amorphous mixed oxide of indium, gallium and zinc in the atomic proportions 1:3:6, O atom (bonded to 2 In and 2 Zn; 3.80 Å from the defect) at an O vacancy (charge +2; the missing O was bonded to 1 In and 3 Zn; nearest metals Zn at 2.2 Å, In at 2.4 Å, Zn at 2.8 Å, Ga at 3.0 Å and Zn at 3.0 Å); r²SCAN (remark: such values missed their lab check; a learned potential made the glass); oxygen-17 quadrupolar coupling C_Q 2.46 MHz; quadrupole asymmetry parameter η 0.83
reduced-density amorphous InGaZnO₄ (ρ = 4.75 g cm⁻³), O atom (bonded to 2 Ga and 1 Zn at 1.83 to 1.99 Å) (the lower in coupling of 2 such), no defects, quench #4; HSE06 on r²SCAN geometries (remark: such values missed their lab check; a learned potential made the glass; the sign means little, as η is near 1); oxygen-17 quadrupolar coupling C_Q -4.29 MHz
amorphous mixed oxide of indium, gallium and zinc in the atomic proportions 2:1:3, O atom (bonded to 2 In, 1 Ga and 1 Zn; 2.73 Å from the defect) at interstitial H (charge +1; as a hydroxyl; nearest metals Zn at 2.3 Å, Zn at 2.4 Å, Ga at 2.5 Å, In at 2.9 Å and In at 2.9 Å); r²SCAN (remark: such values missed their lab check; a learned potential made the glass); oxygen-17 quadrupolar coupling C_Q 3.37 MHz; quadrupole asymmetry parameter η 0.37
amorphous mixed oxide of indium, gallium and zinc in the atomic proportions 4:1:1, O atom (bonded to 2 In and 2 Ga; 3.96 Å from the defect) at an O vacancy holding one H (charge +1; as H on metal; the missing O was bonded to 3 In and 1 Ga; nearest metals In at 2.1 Å, Ga at 2.2 Å, In at 2.3 Å, In at 2.7 Å and Zn at 3.0 Å); r²SCAN (remark: such values missed their lab check; a learned potential made the glass); oxygen-17 quadrupolar coupling C_Q 4.02 MHz; quadrupole asymmetry parameter η 0.44
amorphous Ga₂O₃ (a-Ga₂O₃), O atom (bonded to 3 Ga; 2.26 Å from the defect) at interstitial H (charge +1; as a hydroxyl; nearest metals Ga at 2.3 Å, Ga at 2.3 Å, Ga at 2.8 Å, Ga at 2.8 Å and Ga at 3.2 Å); HSE06 on r²SCAN geometries (remark: such values missed their lab check; a learned potential made the glass); oxygen-17 quadrupolar coupling C_Q 3.81 MHz
amorphous Ga-Zn mixed oxide with a molar Ga-to-Zn ratio of 5:1, O atom (bonded to 3 Ga and 1 Zn; 2.75 Å from the defect) at an O vacancy (charge +2; the missing O was bonded to 2 Ga and 2 Zn; nearest metals Ga at 2.2 Å, Ga at 2.4 Å, Zn at 2.5 Å, Zn at 2.7 Å and Ga at 3.0 Å); HSE06 on r²SCAN geometries (remark: such values missed their lab check; a learned potential made the glass; includes a lasting rearrangement of the glass; the sign means little, as η is near 1); oxygen-17 quadrupolar coupling C_Q -1.38 MHz
amorphous mixed oxide of indium, gallium and zinc in the atomic proportions 2:1:1, O atom (bonded to 2 In, 1 Ga and 1 Zn; 2.75 Å from the defect) at interstitial H (charge +1; as a hydroxyl; nearest metals In at 2.6 Å, Ga at 2.6 Å, In at 2.7 Å, Ga at 2.8 Å and In at 2.8 Å); HSE06 on r²SCAN geometries (remark: such values missed their lab check; a learned potential made the glass); oxygen-17 quadrupolar coupling C_Q -3.01 MHz
amorphous In-Ga-Zn oxide (In:Ga:Zn = 1:3:2), O atom (bonded to 3 Ga; 3.24 Å from the defect) at an O vacancy holding one H (charge -1; as H on metal; the missing O was bonded to 1 In, 1 Ga and 2 Zn; nearest metals Zn at 1.4 Å, Ga at 1.6 Å, Zn at 2.3 Å, In at 2.4 Å and Ga at 3.4 Å); r²SCAN (remark: such values missed their lab check; a learned potential made the glass; it may ionize in a larger cell; metals trap two of the electrons, and in HSE06 such forms are almost never as stable as charge +1); oxygen-17 quadrupolar coupling C_Q 5.49 MHz; quadrupole asymmetry parameter η 0.28
amorphous mixed oxide of indium, gallium and zinc in the atomic proportions 2:2:1, O atom (bonded to 1 In, 1 Ga and 1 Zn; 2.85 Å from the defect) at interstitial H (charge -1; as H on metal; nearest metals Ga at 1.7 Å, Zn at 1.7 Å, In at 3.0 Å, Ga at 3.0 Å and In at 3.2 Å); r²SCAN (remark: such values missed their lab check; a learned potential made the glass; usually not the lowest form at this charge; includes a lasting rearrangement of the glass; the sign means little, as η is near 1); oxygen-17 quadrupolar coupling C_Q -4.91 MHz; quadrupole asymmetry parameter η 0.90
amorphous mixed oxide of indium, gallium and zinc in the atomic proportions 5:1:6, O atom (bonded to 3 In and 1 Zn; 3.77 Å from the defect) at an O vacancy holding two H (charge +2; as one H on metal and a hydroxyl; the missing O was bonded to 3 In; nearest metals In at 2.0 Å, In at 2.3 Å, In at 2.6 Å, In at 2.9 Å and In at 3.3 Å); HSE06 on r²SCAN geometries (remark: such values missed their lab check; a learned potential made the glass; the sign means little, as η is near 1); oxygen-17 quadrupolar coupling C_Q -2.08 MHz
amorphous Ga-Zn mixed oxide with a molar Ga-to-Zn ratio of 1:2, O atom (bonded to 1 Ga and 2 Zn at 1.88 to 1.99 Å), no defects, quench #2; r²SCAN with semicore states (remark: such values missed their lab check; a learned potential made the glass); oxygen-17 quadrupolar coupling C_Q 5.00 MHz
amorphous In-Ga mixed oxide with a molar In-to-Ga ratio of 1:1, O atom (neighbours Ga at 1.87 Å (which has 4 O), In at 2.15 Å (6 O), In at 2.19 Å (6 O); 3.26 Å from the defect) at an O vacancy (charge +2; the missing O was bonded to 1 In and 2 Ga; nearest metals Ga at 1.8 Å, In at 2.3 Å, Ga at 2.7 Å, Ga at 2.8 Å and In at 3.2 Å); LAK on r²SCAN geometries (remark: such values missed their lab check; a learned potential made the glass; includes a lasting rearrangement of the glass); oxygen-17 quadrupolar coupling C_Q 3.33 MHz; quadrupole asymmetry parameter η 0.53
amorphous mixed oxide of indium, gallium and zinc in the atomic proportions 1:1:4, O atom (bonded to 1 Ga and 3 Zn; 3.31 Å from the defect) at an O vacancy holding one H (charge -1; as H on metal; the missing O was bonded to 1 In, 1 Ga and 2 Zn; nearest metals Zn at 1.6 Å, In at 1.6 Å, Zn at 2.1 Å, Zn at 2.4 Å and Ga at 2.9 Å); LAK on r²SCAN geometries (remark: such values missed their lab check; a learned potential made the glass; it may ionize in a larger cell; metals trap two of the electrons, and in HSE06 such forms are almost never as stable as charge +1; the sign means little, as η is near 1); oxygen-17 quadrupolar coupling C_Q -2.21 MHz
amorphous mixed oxide of indium, gallium and zinc in the atomic proportions 3:2:1, O atom (bonded to 2 In and 1 Zn; 3.36 Å from the defect) at an O vacancy holding one H (charge -1; as H on metal; the missing O was bonded to 2 In and 2 Ga; nearest metals Ga at 2.0 Å, In at 2.1 Å, In at 2.2 Å, Ga at 2.2 Å and In at 3.5 Å); HSE06 on r²SCAN geometries (remark: such values missed their lab check; a learned potential made the glass; metals trap two of the electrons, and in HSE06 such forms are almost never as stable as charge +1); oxygen-17 quadrupolar coupling C_Q 5.07 MHz
amorphous In-Zn oxide (In:Zn = 1:3), O atom (bonded to 4 Zn; 3.03 Å from the defect) at interstitial H (charge -1; as a hydroxyl; nearest metals Zn at 2.4 Å, In at 2.5 Å, Zn at 2.6 Å, In at 2.6 Å and Zn at 2.8 Å); HSE06 on r²SCAN geometries (remark: such values missed their lab check; a learned potential made the glass; metals trap two of the electrons, and in HSE06 such forms are almost never as stable as charge +1; includes a lasting rearrangement of the glass); oxygen-17 quadrupolar coupling C_Q 2.02 MHz
amorphous In₂O₃ (a-In₂O₃), O atom (bonded to 4 In; 2.63 Å from the defect) at an O vacancy (charge +2; the missing O was bonded to 4 In; nearest metals In at 2.0 Å, In at 2.4 Å, In at 2.5 Å, In at 2.7 Å and In at 3.2 Å); HSE06 on r²SCAN geometries (remark: such values missed their lab check; a learned potential made the glass; includes a lasting rearrangement of the glass); oxygen-17 quadrupolar coupling C_Q 2.07 MHz
amorphous In-Ga mixed oxide with a molar In-to-Ga ratio of 3:1, O atom (bonded to 4 In; 3.26 Å from the defect) (the lower in coupling of 2 such) at interstitial H (charge -1; as H on metal; nearest metals In at 1.8 Å, In at 1.9 Å, Ga at 2.8 Å, Ga at 3.0 Å and Ga at 3.7 Å); r²SCAN (remark: such values missed their lab check; a learned potential made the glass; usually not the lowest form at this charge); oxygen-17 quadrupolar coupling C_Q 1.53 MHz; quadrupole asymmetry parameter η 0.40
amorphous In-Ga mixed oxide with a molar In-to-Ga ratio of 1:2, O atom (bonded to 2 In and 1 Ga; 3.51 Å from the defect) at an O vacancy (charge +2; the missing O was bonded to 1 In and 2 Ga; nearest metals Ga at 1.8 Å, Ga at 2.2 Å, In at 2.7 Å, Ga at 3.5 Å and Ga at 3.5 Å); LAK on r²SCAN geometries (remark: such values missed their lab check; a learned potential made the glass; includes a lasting rearrangement of the glass); oxygen-17 quadrupolar coupling C_Q 4.51 MHz
amorphous In-Zn mixed oxide with a molar In-to-Zn ratio of 1:1, O atom (bonded to 3 In and 1 Zn; 2.43 Å from the defect) at interstitial H (charge -1; as H on metal; nearest metals In at 1.8 Å, In at 2.0 Å, In at 2.9 Å, In at 2.9 Å and In at 3.0 Å); HSE06 on r²SCAN geometries (remark: such values missed their lab check; a learned potential made the glass; usually not the lowest form at this charge; the sign means little, as η is near 1); oxygen-17 quadrupolar coupling C_Q -1.62 MHz